Relaxed structures from a DFT study of H at the Σ9 (221)[1-10] symmetric tilt grain boundary in bcc W

They can include metastable forms and reference structures, such as a clean host or a free molecule. Learned potentials proposed many of the starting structures, and made any amorphous part.

A periodic cell (HW148), relaxed in r2SCAN with the first 21 atoms held:
149
Lattice="11.2041 -6.7224 0 2.2408 6.7224 0 0 0 26.5355" pbc="T T T"
W 1.91 5.359 0.005
W 10.333 -1.673 0.232
W 1.039 2.964 0.796
W 5.699 3 0.773
W 7.982 -3.824 0.975
W 3.435 1.227 1.162
W 10.158 -5.342 1.298
W 7.951 1.396 1.281
W 1.156 0.064 1.926
W 5.783 0.05 1.89
W 12.121 0.029 24.604
W 3.322 0.076 24.6
W 5.559 1.39 25.25
W 9.988 1.42 25.211
W 1.021 1.227 25.325
W 9.931 -3.832 25.562
W 7.912 2.999 25.694
W 3.281 2.976 25.755
W 7.577 -1.688 26.28
W 4.79 -1.349 26.514
W 4.476 5.327 26.528
W 10.2 0.085 2.021
W 3.474 -1.497 2.435
W 8 -1.497 2.435
W 12.379 -1.503 2.51
W 3.447 3.733 2.733
W 5.724 -2.988 2.806
W 10.181 -3.001 2.935
W 5.692 2.251 3.422
W 7.95 -4.487 3.536
W 1.23 2.251 3.463
W 3.467 0.77 3.95
W 10.2 -5.959 4.035
W 7.946 0.77 3.995
W 5.715 -0.758 4.495
W 3.467 5.958 4.517
W 10.189 -0.751 4.578
W 5.706 4.477 5.011
W 7.951 -2.233 5.052
W 12.434 -2.245 5.067
W 3.467 2.998 5.524
W 7.946 2.995 5.533
W 10.199 -3.729 5.598
W 1.238 1.506 6.106
W 5.703 1.5 6.06
W 10.194 1.504 6.124
W 3.469 0.006 6.591
W 7.949 0 6.624
W 12.444 0.006 6.653
W 5.71 -1.5 7.126
W 3.473 5.233 7.138
W 10.199 -1.494 7.182
W 5.71 3.74 7.648
W 7.951 -2.997 7.713
W 12.44 -2.984 7.717
W 10.2 -4.469 8.233
W 7.947 2.241 8.174
W 3.477 2.253 8.197
W 5.704 0.747 8.673
W 1.252 0.786 8.74
W 10.195 0.76 8.739
W 7.949 -0.784 9.25
W 3.483 -0.747 9.223
W 12.445 -0.743 9.288
W 3.475 4.521 9.735
W 5.707 -2.256 9.758
W 10.198 -2.258 9.812
W 5.707 3.008 10.304
W 7.937 -3.749 10.474
W 1.261 3.021 10.47
W 7.908 1.483 10.72
W 10.219 -5.209 10.817
W 3.539 1.526 10.826
W 5.712 -0.077 11.248
W 10.141 -0.076 11.325
W 1.345 -0.005 11.342
W 3.488 -1.398 11.953
W 7.901 -1.392 11.975
W 12.443 -1.227 12.055
W 3.536 3.874 12.268
W 5.541 -3.012 12.415
W 10.162 -2.979 12.481
W 5.891 1.742 12.981
W 8.657 1.343 13.238
W 11.522 -5.364 13.282
W 8.966 -5.334 13.258
W 3.084 1.766 13.529
H 4.181 -0.213 13.567
W 7.745 -3.003 14.038
W 12.386 -2.971 14.071
W 5.439 3.805 14.276
W 10.001 -1.236 14.434
W 5.472 -1.394 14.544
W 3.262 5.315 14.581
W 7.645 -0.046 15.147
W 12.274 -0.065 15.201
W 3.214 -0.073 15.276
W 5.439 1.505 15.709
W 9.961 1.501 15.703
W 1.044 1.499 15.794
W 9.986 -3.729 16.012
W 7.716 2.994 16.074
W 3.253 3 16.221
W 12.204 -2.251 16.74
W 7.743 -2.245 16.688
W 5.488 4.493 16.813
W 9.969 -0.765 17.219
W 5.489 -0.761 17.262
W 3.239 5.962 17.31
W 9.969 -5.955 17.793
W 7.726 0.762 17.761
W 3.252 0.755 17.85
W 7.736 -4.47 18.28
W 1.007 2.25 18.344
W 5.493 2.237 18.323
W 5.498 -2.988 18.804
W 9.974 -2.991 18.796
W 3.245 3.734 18.874
W 7.739 -1.491 19.33
W 3.251 -1.499 19.399
W 12.206 -1.499 19.378
W 1.004 0.001 19.927
W 5.499 0.007 19.897
W 9.976 0.002 19.862
W 9.975 -5.223 20.41
W 7.739 1.508 20.397
W 3.252 1.499 20.457
W 7.74 -3.731 20.92
W 1.01 2.992 20.99
W 5.5 3.003 20.986
W 5.505 -2.232 21.451
W 9.974 -2.243 21.464
W 3.252 4.474 21.507
W 7.748 -0.738 21.945
W 3.259 -0.756 22.016
W 12.202 -0.775 22.007
W 5.508 0.79 22.524
W 9.976 0.761 22.489
W 1.01 0.753 22.56
W 9.984 -4.506 23.012
W 7.749 2.262 23.03
W 3.259 2.263 23.086
W 7.754 -2.995 23.577
W 12.196 -3.01 23.738
W 5.52 3.754 23.755
W 5.56 -1.48 24.004
W 9.924 -1.505 24.083
W 3.236 5.212 24.089
W 7.769 0.102 24.532

A periodic cell (HW148), relaxed in r2SCAN with the first 21 atoms held:
149
Lattice="11.2041 -6.7224 0 2.2408 6.7224 0 0 0 26.5355" pbc="T T T"
W 1.91 5.359 0.005
W 10.333 -1.673 0.232
W 1.039 2.964 0.796
W 5.699 3 0.773
W 7.982 -3.824 0.975
W 3.435 1.227 1.162
W 10.158 -5.342 1.298
W 7.951 1.396 1.281
W 1.156 0.064 1.926
W 5.783 0.05 1.89
W 12.121 0.029 24.604
W 3.322 0.076 24.6
W 5.559 1.39 25.25
W 9.988 1.42 25.211
W 1.021 1.227 25.325
W 9.931 -3.832 25.562
W 7.912 2.999 25.694
W 3.281 2.976 25.755
W 7.577 -1.688 26.28
W 4.79 -1.349 26.514
W 4.476 5.327 26.528
W 10.199 0.085 2.02
W 3.473 -1.497 2.434
W 7.999 -1.497 2.435
W 12.378 -1.504 2.51
W 3.446 3.732 2.732
W 5.722 -2.989 2.805
W 10.179 -3.002 2.934
W 5.69 2.25 3.422
W 7.948 -4.488 3.535
W 1.228 2.25 3.463
W 3.465 0.769 3.949
W 10.198 -5.961 4.034
W 7.944 0.769 3.994
W 5.713 -0.759 4.494
W 3.465 5.956 4.516
W 10.186 -0.752 4.577
W 5.703 4.474 5.009
W 7.948 -2.234 5.051
W 12.431 -2.247 5.065
W 3.463 2.995 5.522
W 7.943 2.993 5.533
W 10.196 -3.731 5.597
W 1.235 1.503 6.103
W 5.701 1.497 6.059
W 10.191 1.503 6.123
W 3.465 0.003 6.589
W 7.946 -0.002 6.624
W 12.44 0.003 6.652
W 5.707 -1.502 7.124
W 3.468 5.228 7.136
W 10.194 -1.495 7.182
W 5.705 3.736 7.645
W 7.948 -2.999 7.712
W 12.435 -2.988 7.713
W 10.196 -4.471 8.232
W 3.472 2.248 8.192
W 7.943 2.239 8.174
W 5.7 0.743 8.673
W 1.246 0.78 8.736
W 10.192 0.76 8.738
W 3.477 -0.754 9.217
W 7.943 -0.783 9.25
W 12.44 -0.747 9.286
W 3.464 4.511 9.733
W 5.707 -2.255 9.754
W 10.194 -2.259 9.812
W 5.703 3.003 10.296
W 7.936 -3.748 10.472
W 1.254 3.014 10.464
W 7.908 1.484 10.719
W 10.215 -5.21 10.818
W 3.529 1.513 10.82
W 5.692 -0.079 11.259
W 10.137 -0.072 11.326
W 1.34 -0.021 11.336
W 3.473 -1.436 11.922
W 7.897 -1.384 11.978
W 12.436 -1.231 12.051
W 3.516 3.858 12.279
W 5.558 -2.979 12.416
W 10.168 -2.976 12.48
W 5.901 1.792 12.945
W 8.659 1.356 13.24
W 11.536 -5.361 13.277
W 8.97 -5.329 13.257
W 3.088 1.716 13.512
W 7.756 -2.998 14.043
W 12.395 -2.966 14.07
H 4.646 0.51 14.108
W 5.448 3.861 14.267
W 10.009 -1.229 14.432
W 5.488 -1.41 14.565
W 3.265 5.339 14.573
W 12.279 -0.056 15.201
W 7.667 -0.048 15.152
W 3.204 -0.077 15.311
W 5.455 1.516 15.695
W 9.971 1.506 15.705
W 1.049 1.51 15.791
W 9.993 -3.724 16.014
W 7.723 2.997 16.077
W 3.259 3.007 16.214
W 7.752 -2.24 16.693
W 12.21 -2.244 16.739
W 5.491 4.491 16.819
W 9.976 -0.761 17.221
W 5.496 -0.76 17.269
W 3.24 5.966 17.314
W 9.976 -5.95 17.795
W 7.731 0.765 17.762
W 3.258 0.757 17.855
W 7.741 -4.467 18.284
W 5.498 2.238 18.321
W 1.013 2.254 18.344
W 5.503 -2.986 18.807
W 9.979 -2.988 18.799
W 3.248 3.736 18.873
W 7.745 -1.489 19.332
W 3.255 -1.498 19.403
W 12.21 -1.496 19.38
W 1.008 0.003 19.929
W 5.502 0.009 19.899
W 9.98 0.005 19.863
W 9.979 -5.221 20.412
W 7.741 1.51 20.399
W 3.255 1.501 20.458
W 7.743 -3.729 20.922
W 1.013 2.994 20.991
W 5.503 3.004 20.989
W 5.508 -2.231 21.452
W 9.977 -2.241 21.465
W 3.254 4.476 21.507
W 7.751 -0.737 21.947
W 3.261 -0.755 22.017
W 12.205 -0.773 22.007
W 5.509 0.79 22.525
W 9.978 0.762 22.49
W 1.012 0.754 22.561
W 9.985 -4.505 23.013
W 7.751 2.263 23.031
W 3.26 2.264 23.087
W 7.755 -2.994 23.578
W 12.197 -3.01 23.738
W 5.521 3.754 23.754
W 5.561 -1.479 24.004
W 9.926 -1.505 24.084
W 3.237 5.213 24.09
W 7.769 0.103 24.532

A periodic cell (HW148), relaxed in r2SCAN with the first 21 atoms held:
149
Lattice="11.2041 -6.7224 0 2.2408 6.7224 0 0 0 26.5355" pbc="T T T"
W 1.91 5.359 0.005
W 10.333 -1.673 0.232
W 1.039 2.964 0.796
W 5.699 3 0.773
W 7.982 -3.824 0.975
W 3.435 1.227 1.162
W 10.158 -5.342 1.298
W 7.951 1.396 1.281
W 1.156 0.064 1.926
W 5.783 0.05 1.89
W 12.121 0.029 24.604
W 3.322 0.076 24.6
W 5.559 1.39 25.25
W 9.988 1.42 25.211
W 1.021 1.227 25.325
W 9.931 -3.832 25.562
W 7.912 2.999 25.694
W 3.281 2.976 25.755
W 7.577 -1.688 26.28
W 4.79 -1.349 26.514
W 4.476 5.327 26.528
W 10.2 0.084 2.021
W 3.474 -1.497 2.435
W 8 -1.497 2.435
W 12.38 -1.504 2.51
W 3.448 3.732 2.733
W 5.724 -2.99 2.806
W 10.181 -3.002 2.934
W 5.692 2.25 3.423
W 7.95 -4.488 3.535
W 1.231 2.25 3.463
W 10.201 -5.961 4.035
W 3.467 0.769 3.95
W 7.946 0.769 3.995
W 5.715 -0.759 4.495
W 3.468 5.957 4.517
W 10.189 -0.752 4.577
W 5.707 4.475 5.012
W 7.951 -2.235 5.052
W 12.435 -2.247 5.066
W 3.467 2.996 5.526
W 7.946 2.992 5.533
W 10.2 -3.731 5.597
W 1.239 1.503 6.106
W 5.703 1.498 6.061
W 10.195 1.502 6.123
W 3.469 0.004 6.593
W 7.949 -0.003 6.623
W 12.445 0.003 6.653
W 5.711 -1.504 7.127
W 3.474 5.229 7.139
W 10.199 -1.496 7.181
W 7.953 -3.001 7.711
W 12.441 -2.988 7.716
W 5.71 3.736 7.65
W 10.201 -4.472 8.232
W 3.476 2.25 8.201
W 7.947 2.235 8.175
W 5.704 0.744 8.675
W 1.252 0.782 8.742
W 10.196 0.756 8.738
W 7.949 -0.788 9.248
W 3.488 -0.75 9.224
W 12.447 -0.745 9.287
W 3.475 4.52 9.733
W 5.711 -2.265 9.754
W 10.202 -2.262 9.81
W 5.707 3.002 10.31
W 7.941 -3.755 10.466
W 1.26 3.02 10.467
W 7.905 1.472 10.722
W 10.222 -5.211 10.818
W 3.533 1.527 10.83
W 5.722 -0.104 11.261
W 10.143 -0.078 11.325
W 1.351 -0.009 11.346
W 3.486 -1.418 11.936
W 7.918 -1.413 11.969
W 12.438 -1.231 12.055
W 3.524 3.88 12.264
W 5.553 -3.043 12.417
W 10.167 -2.982 12.482
H 4.778 -0.226 12.99
W 5.876 1.722 13.003
W 8.657 1.334 13.24
W 11.522 -5.362 13.282
W 8.97 -5.334 13.261
W 3.085 1.805 13.556
W 7.744 -3.003 14.043
W 12.384 -2.963 14.081
W 5.452 3.838 14.259
W 10.002 -1.236 14.439
W 5.476 -1.381 14.535
W 3.27 5.326 14.579
W 12.271 -0.063 15.203
W 7.648 -0.042 15.156
W 3.214 -0.045 15.281
W 5.432 1.509 15.703
W 9.96 1.501 15.706
W 1.039 1.505 15.797
W 9.984 -3.728 16.016
W 7.711 2.993 16.076
W 3.252 3.01 16.221
W 7.739 -2.242 16.69
W 12.205 -2.246 16.744
W 5.49 4.499 16.806
W 9.969 -0.762 17.222
W 5.488 -0.758 17.258
W 3.238 5.967 17.31
W 9.968 -5.953 17.795
W 3.253 0.757 17.848
W 7.723 0.767 17.763
W 7.734 -4.468 18.282
W 5.49 2.242 18.323
W 1.007 2.253 18.346
W 5.497 -2.984 18.805
W 9.973 -2.989 18.798
W 3.245 3.737 18.874
W 7.737 -1.489 19.33
W 3.252 -1.496 19.397
W 12.206 -1.496 19.38
W 1.004 0.003 19.927
W 5.498 0.01 19.897
W 9.975 0.005 19.863
W 9.975 -5.221 20.411
W 7.737 1.511 20.397
W 3.251 1.501 20.456
W 7.739 -3.729 20.921
W 1.01 2.994 20.991
W 5.5 3.005 20.987
W 5.504 -2.23 21.45
W 9.973 -2.241 21.465
W 3.252 4.476 21.507
W 7.747 -0.737 21.946
W 3.259 -0.754 22.015
W 12.202 -0.773 22.007
W 5.507 0.791 22.524
W 9.975 0.762 22.49
W 1.01 0.754 22.56
W 9.983 -4.505 23.012
W 7.748 2.263 23.03
W 3.258 2.264 23.086
W 7.753 -2.994 23.577
W 12.196 -3.009 23.739
W 5.519 3.754 23.753
W 5.56 -1.479 24.004
W 9.924 -1.505 24.084
W 3.237 5.213 24.089
W 7.768 0.102 24.532

A periodic cell (HW148), relaxed in r2SCAN with the first 21 atoms held:
149
Lattice="11.2041 -6.7224 0 2.2408 6.7224 0 0 0 26.5355" pbc="T T T"
W 1.91 5.359 0.005
W 10.333 -1.673 0.232
W 1.039 2.964 0.796
W 5.699 3 0.773
W 7.982 -3.824 0.975
W 3.435 1.227 1.162
W 10.158 -5.342 1.298
W 7.951 1.396 1.281
W 1.156 0.064 1.926
W 5.783 0.05 1.89
W 12.121 0.029 24.604
W 3.322 0.076 24.6
W 5.559 1.39 25.25
W 9.988 1.42 25.211
W 1.021 1.227 25.325
W 9.931 -3.832 25.562
W 7.912 2.999 25.694
W 3.281 2.976 25.755
W 7.577 -1.688 26.28
W 4.79 -1.349 26.514
W 4.476 5.327 26.528
W 10.199 0.085 2.019
W 3.473 -1.497 2.434
W 7.999 -1.497 2.434
W 12.378 -1.504 2.51
W 3.446 3.732 2.732
W 5.722 -2.989 2.805
W 10.179 -3.002 2.933
W 5.69 2.25 3.421
W 7.948 -4.488 3.534
W 1.228 2.25 3.462
W 3.465 0.769 3.949
W 10.199 -5.96 4.034
W 7.944 0.77 3.994
W 5.713 -0.758 4.493
W 3.465 5.958 4.516
W 10.187 -0.751 4.576
W 5.704 4.475 5.01
W 7.949 -2.233 5.05
W 12.432 -2.246 5.065
W 3.464 2.997 5.522
W 7.944 2.993 5.532
W 10.197 -3.73 5.596
W 1.236 1.504 6.103
W 5.7 1.499 6.059
W 10.191 1.504 6.122
W 3.465 0.005 6.589
W 7.945 -0.002 6.622
W 12.44 0.005 6.651
W 5.707 -1.502 7.122
W 3.469 5.23 7.136
W 10.195 -1.494 7.18
W 5.705 3.737 7.648
W 7.949 -2.998 7.71
W 12.436 -2.986 7.713
W 10.195 -4.469 8.229
W 3.473 2.25 8.199
W 7.942 2.237 8.174
W 5.699 0.745 8.671
W 1.247 0.784 8.738
W 10.19 0.761 8.736
W 7.947 -0.786 9.246
W 3.48 -0.75 9.216
W 12.439 -0.743 9.284
W 5.709 -2.263 9.748
W 3.467 4.52 9.728
W 10.195 -2.257 9.81
W 5.7 3.007 10.309
W 7.935 -3.75 10.468
W 1.25 3.02 10.458
W 7.901 1.485 10.724
W 10.213 -5.207 10.817
W 3.512 1.528 10.832
W 5.727 -0.107 11.239
W 10.134 -0.069 11.326
W 1.324 -0.014 11.336
W 3.477 -1.428 11.922
W 7.908 -1.396 11.977
W 12.424 -1.23 12.056
W 3.513 3.893 12.259
W 5.551 -2.996 12.42
H 4.329 0.572 12.436
W 10.161 -2.977 12.48
W 5.901 1.697 13.019
W 8.645 1.347 13.241
W 11.524 -5.357 13.28
W 8.967 -5.329 13.26
W 3.083 1.833 13.593
W 7.747 -3.001 14.046
W 12.371 -2.953 14.087
W 5.46 3.847 14.245
W 10.004 -1.236 14.442
W 5.484 -1.404 14.566
W 3.271 5.32 14.58
W 12.276 -0.061 15.204
W 7.653 -0.044 15.16
W 3.227 -0.053 15.277
W 5.437 1.505 15.704
W 9.965 1.502 15.706
W 1.04 1.5 15.799
W 9.986 -3.729 16.022
W 7.716 2.993 16.079
W 3.255 3.006 16.225
W 7.747 -2.245 16.697
W 12.208 -2.247 16.748
W 5.492 4.494 16.806
W 9.972 -0.763 17.225
W 5.491 -0.761 17.264
W 3.243 5.964 17.311
W 9.971 -5.955 17.798
W 3.256 0.754 17.85
W 7.727 0.764 17.767
W 7.736 -4.469 18.285
W 5.493 2.24 18.326
W 1.011 2.251 18.347
W 5.5 -2.986 18.808
W 9.977 -2.991 18.801
W 3.248 3.734 18.877
W 7.74 -1.49 19.334
W 3.254 -1.499 19.399
W 12.209 -1.498 19.382
W 1.007 0.001 19.928
W 5.499 0.008 19.899
W 9.977 0.003 19.866
W 9.977 -5.223 20.413
W 7.739 1.509 20.4
W 3.253 1.499 20.457
W 7.742 -3.73 20.922
W 1.012 2.992 20.992
W 5.502 3.004 20.988
W 5.506 -2.232 21.452
W 9.976 -2.242 21.466
W 3.253 4.474 21.509
W 7.749 -0.738 21.948
W 3.26 -0.756 22.016
W 12.204 -0.774 22.008
W 5.508 0.79 22.525
W 9.977 0.761 22.491
W 1.012 0.753 22.561
W 9.985 -4.506 23.013
W 7.749 2.262 23.031
W 3.26 2.263 23.087
W 7.754 -2.995 23.579
W 12.197 -3.01 23.74
W 5.52 3.754 23.755
W 5.561 -1.48 24.004
W 9.925 -1.505 24.085
W 3.237 5.212 24.09
W 7.769 0.102 24.533

A periodic cell (HW148), relaxed in r2SCAN with the first 21 atoms held:
149
Lattice="11.2041 -6.7224 0 2.2408 6.7224 0 0 0 26.5355" pbc="T T T"
W 1.91 5.359 0.005
W 10.333 -1.673 0.232
W 1.039 2.964 0.796
W 5.699 3 0.773
W 7.982 -3.824 0.975
W 3.435 1.227 1.162
W 10.158 -5.342 1.298
W 7.951 1.396 1.281
W 1.156 0.064 1.926
W 5.783 0.05 1.89
W 12.121 0.029 24.604
W 3.322 0.076 24.6
W 5.559 1.39 25.25
W 9.988 1.42 25.211
W 1.021 1.227 25.325
W 9.931 -3.832 25.562
W 7.912 2.999 25.694
W 3.281 2.976 25.755
W 7.577 -1.688 26.28
W 4.79 -1.349 26.514
W 4.476 5.327 26.528
W 10.198 0.084 2.021
W 3.471 -1.499 2.435
W 7.997 -1.499 2.436
W 12.376 -1.505 2.51
W 3.443 3.73 2.733
W 5.72 -2.991 2.806
W 10.176 -3.004 2.935
W 5.687 2.247 3.422
W 7.944 -4.49 3.536
W 1.225 2.248 3.463
W 3.462 0.766 3.95
W 10.194 -5.964 4.035
W 7.941 0.766 3.997
W 5.709 -0.762 4.495
W 3.461 5.953 4.517
W 10.182 -0.755 4.579
W 5.699 4.471 5.011
W 12.426 -2.25 5.066
W 7.944 -2.237 5.053
W 3.459 2.992 5.523
W 7.938 2.988 5.535
W 10.191 -3.734 5.598
W 1.229 1.498 6.104
W 5.696 1.493 6.061
W 10.186 1.499 6.126
W 3.46 -0.002 6.59
W 7.94 -0.007 6.626
W 12.433 -0.001 6.654
W 5.701 -1.508 7.127
W 3.462 5.223 7.137
W 10.187 -1.499 7.184
W 5.698 3.73 7.648
W 7.941 -3.004 7.716
W 12.429 -2.992 7.715
W 10.189 -4.475 8.234
W 3.465 2.243 8.192
W 7.936 2.231 8.181
W 5.692 0.736 8.675
W 1.239 0.773 8.734
W 10.183 0.754 8.742
W 3.467 -0.763 9.217
W 7.935 -0.791 9.255
W 12.433 -0.752 9.288
W 3.459 4.504 9.741
W 5.694 -2.267 9.757
W 10.185 -2.264 9.814
W 5.689 2.993 10.304
W 7.925 -3.756 10.482
W 1.249 3.011 10.461
W 7.889 1.476 10.731
W 10.214 -5.212 10.815
W 3.516 1.504 10.813
W 5.668 -0.098 11.255
W 10.13 -0.078 11.331
W 1.33 -0.032 11.334
W 3.46 -1.434 11.936
W 7.893 -1.401 11.972
W 12.431 -1.229 12.054
W 3.509 3.832 12.297
W 5.536 -3.005 12.419
W 10.178 -2.973 12.486
W 5.864 1.75 12.984
W 8.698 1.374 13.241
W 11.551 -5.359 13.272
W 8.988 -5.329 13.258
H 6.709 -0.129 13.369
W 3.115 1.671 13.497
W 7.767 -3.01 14.05
W 12.41 -2.961 14.069
W 5.459 3.851 14.26
W 10.013 -1.226 14.432
W 5.49 -1.38 14.55
W 3.284 5.353 14.569
W 12.289 -0.053 15.199
W 7.665 -0.028 15.157
W 3.244 -0.07 15.299
W 5.441 1.524 15.713
W 9.98 1.509 15.707
W 1.07 1.516 15.783
W 10.005 -3.719 16.014
W 7.728 3.003 16.071
W 3.267 3.019 16.209
W 7.757 -2.236 16.692
W 12.22 -2.238 16.737
W 5.501 4.504 16.813
W 9.982 -0.754 17.219
W 5.507 -0.753 17.267
W 3.25 5.974 17.311
W 9.986 -5.944 17.79
W 7.737 0.774 17.765
W 3.264 0.765 17.853
W 7.747 -4.462 18.282
W 5.503 2.248 18.325
W 1.021 2.26 18.34
W 5.508 -2.98 18.805
W 9.987 -2.983 18.796
W 3.255 3.743 18.872
W 7.751 -1.485 19.331
W 3.262 -1.491 19.399
W 12.216 -1.491 19.377
W 1.013 0.008 19.927
W 5.507 0.014 19.898
W 9.987 0.009 19.862
W 9.984 -5.216 20.409
W 7.747 1.514 20.399
W 3.259 1.506 20.457
W 7.748 -3.725 20.921
W 1.018 2.998 20.989
W 5.508 3.009 20.988
W 5.512 -2.227 21.451
W 9.982 -2.238 21.464
W 3.259 4.479 21.506
W 7.755 -0.734 21.946
W 3.265 -0.751 22.015
W 12.209 -0.77 22.007
W 5.512 0.793 22.525
W 9.981 0.764 22.489
W 1.016 0.757 22.559
W 9.989 -4.503 23.012
W 7.753 2.265 23.03
W 3.263 2.266 23.087
W 7.758 -2.993 23.578
W 12.199 -3.008 23.737
W 5.523 3.756 23.754
W 5.563 -1.478 24.004
W 9.928 -1.503 24.084
W 3.239 5.214 24.089
W 7.77 0.103 24.532

A periodic cell (HW148), relaxed in r2SCAN with the first 21 atoms held:
149
Lattice="11.2041 -6.7224 0 2.2408 6.7224 0 0 0 26.5355" pbc="T T T"
W 1.91 5.359 0.005
W 10.333 -1.673 0.232
W 1.039 2.964 0.796
W 5.699 3 0.773
W 7.982 -3.824 0.975
W 3.435 1.227 1.162
W 10.158 -5.342 1.298
W 7.951 1.396 1.281
W 1.156 0.064 1.926
W 5.783 0.05 1.89
W 12.121 0.029 24.604
W 3.322 0.076 24.6
W 5.559 1.39 25.25
W 9.988 1.42 25.211
W 1.021 1.227 25.325
W 9.931 -3.832 25.562
W 7.912 2.999 25.694
W 3.281 2.976 25.755
W 7.577 -1.688 26.28
W 4.79 -1.349 26.514
W 4.476 5.327 26.528
W 10.197 0.085 2.02
W 3.472 -1.497 2.434
W 7.996 -1.497 2.434
W 12.375 -1.503 2.51
W 3.443 3.733 2.732
W 5.72 -2.989 2.805
W 10.176 -3.001 2.933
W 5.687 2.251 3.421
W 7.944 -4.487 3.535
W 1.224 2.251 3.462
W 3.462 0.77 3.948
W 10.194 -5.959 4.034
W 7.941 0.771 3.995
W 5.709 -0.758 4.494
W 3.46 5.958 4.515
W 10.181 -0.75 4.578
W 5.699 4.476 5.009
W 7.943 -2.232 5.052
W 12.425 -2.244 5.064
W 3.459 2.998 5.521
W 7.938 2.994 5.534
W 10.19 -3.728 5.597
W 1.229 1.507 6.1
W 5.696 1.499 6.06
W 10.185 1.505 6.125
W 3.459 0.005 6.587
W 7.939 0 6.625
W 12.433 0.007 6.652
W 5.7 -1.5 7.125
W 3.461 5.231 7.133
W 10.187 -1.492 7.183
W 5.699 3.739 7.647
W 7.94 -2.996 7.714
W 12.428 -2.984 7.714
W 10.186 -4.466 8.232
W 7.935 2.24 8.178
W 3.465 2.25 8.19
W 5.691 0.746 8.672
W 1.238 0.785 8.729
W 10.18 0.764 8.741
W 3.466 -0.75 9.213
W 7.935 -0.782 9.251
W 12.43 -0.741 9.285
W 3.457 4.516 9.732
W 5.697 -2.255 9.754
W 10.184 -2.255 9.815
W 5.691 3.008 10.307
W 7.925 -3.744 10.481
W 1.244 3.018 10.456
W 7.882 1.488 10.731
W 10.204 -5.206 10.818
W 3.525 1.528 10.812
W 5.675 -0.096 11.255
W 10.121 -0.066 11.327
W 1.323 -0.016 11.309
W 3.465 -1.428 11.919
W 7.885 -1.382 11.982
W 12.414 -1.229 12.054
W 3.501 3.853 12.279
W 5.539 -2.987 12.421
W 10.161 -2.98 12.486
W 5.899 1.664 13.031
H 1.851 0.209 13.162
W 8.643 1.354 13.246
W 8.954 -5.325 13.263
W 11.509 -5.337 13.282
W 3.154 1.742 13.542
W 7.743 -2.994 14.042
W 12.396 -2.954 14.073
W 5.475 3.827 14.237
W 10.01 -1.228 14.438
W 5.493 -1.39 14.551
W 3.286 5.32 14.594
W 12.285 -0.062 15.196
W 7.666 -0.045 15.164
W 3.26 -0.072 15.309
W 5.459 1.504 15.714
W 9.972 1.505 15.708
W 1.068 1.508 15.79
W 10 -3.731 16.003
W 7.73 2.995 16.084
W 3.274 3.004 16.212
W 7.758 -2.245 16.695
W 12.221 -2.247 16.739
W 5.505 4.488 16.808
W 9.986 -0.764 17.221
W 5.506 -0.764 17.27
W 3.253 5.962 17.311
W 9.986 -5.954 17.789
W 7.738 0.764 17.771
W 3.266 0.754 17.854
W 7.749 -4.47 18.284
W 1.022 2.25 18.339
W 5.504 2.239 18.33
W 5.51 -2.987 18.81
W 9.988 -2.992 18.796
W 3.256 3.734 18.874
W 7.752 -1.492 19.334
W 3.262 -1.499 19.401
W 12.218 -1.498 19.378
W 1.014 0.001 19.927
W 5.508 0.007 19.901
W 9.988 0.002 19.863
W 9.986 -5.223 20.41
W 7.748 1.507 20.401
W 3.259 1.499 20.458
W 7.75 -3.731 20.922
W 1.019 2.992 20.989
W 5.509 3.003 20.989
W 5.513 -2.233 21.453
W 9.983 -2.243 21.464
W 3.26 4.474 21.507
W 7.756 -0.739 21.948
W 3.266 -0.756 22.016
W 12.21 -0.775 22.007
W 5.512 0.789 22.526
W 9.982 0.76 22.49
W 1.016 0.753 22.56
W 9.99 -4.506 23.012
W 7.754 2.262 23.031
W 3.264 2.263 23.087
W 7.758 -2.995 23.578
W 12.2 -3.011 23.737
W 5.523 3.754 23.754
W 5.564 -1.48 24.005
W 9.929 -1.506 24.084
W 3.239 5.212 24.089
W 7.771 0.102 24.532
